Simulation summary

According to r2SCAN shifted to the HSE06 gap, the calcium lutetium oxide CaLu2O4 (space group No. 63) has an index of refraction along a at a wavelength of 589 nm of 2.00, a refractive index for 589 nm light polarised parallel to the b-axis of 1.98 and an index of refraction for c-polarized light (589 nm) of 1.92.

According to DFT (r2SCAN), YNi6Ga4 (space group P-6m2) has a V_zz at the Y nucleus of -4.21 ×10²¹ V/m² and a quadrupole asymmetry parameter for yttrium of 0.00.

At the DFT (r2SCAN) level, intermetallic YMgAgIn (space group No. 216) shows a CIE L* of 74, a CIELAB a* of 2, a b* of -7 and a chroma C* of 8.

According to DFT (r2SCAN), MgAg2Zn9 (space group P6/mmm) has an optical reflectivity R at 450 nm of 82 %, an optical reflectivity R at 550 nm of 78 %, an optical reflectivity R at 633 nm of 77 % and an optical reflectivity R at 650 nm of 76 %.

According to DFT (r2SCAN), TbZn2 (space group Imma) has an E_f of -0.5 eV per atom.

At the DFT (r2SCAN) level, Sc6AsSe5 (space group No. 12) shows an interband part of Im ε(ω) at a photon energy of 0.5 eV of 91, an interband part of Im ε(ω) at a photon energy of 0.75 eV of 18, an interband part of Im ε(ω) at a photon energy of 1 eV of 7.3, an interband part of Im ε(ω) at a photon energy of 1.25 eV of 4.4, an interband part of Im ε(ω) at a photon energy of 1.5 eV of 3.4 and an interband part of Im ε(ω) at a photon energy of 2 eV of 2.5.

At the r2SCAN+U level, Rb2CdPu3O12 (space group P-1) shows a magnetic polarization J of 0.071 T.

According to DFT (r2SCAN), intermetallic BaCuAg (space group No. 187) has a free-carrier plasma energy without interband screening of 4.10 eV, an unscreened plasma energy (minimum over polarisation directions) of 3.37 eV, an energy of the lowest plasmon mode of 5.88 eV, a Q_LSP (−ε′/ε″) at 633 nm of 0.54, a solar absorptivity of the opaque material of 44 % and a luminous transmittance T_lum for a 10 nm thin film of 41 %.